Simulation summary

Sr_{K} in potassium hexafluoroplatinate(V) in R3̄m (12.5% Sr doping) was studied in r2SCAN meta-GGA, where its lattice constant a equals 7.465 Å, its lattice constant c equals 7.254 Å, its mean distance from the doped site to its 12 nearest neighbours equals 2.702 Å and its change in volume per atom equals -1.428 %.